GaSeI in C2/m by r2SCAN+D3(BJ)-ATM+SOC => calculated band gap 1.2 eV
TiNbCN in P6̄m2 by r2SCAN meta-GGA => volume per atom 11 A^3/atom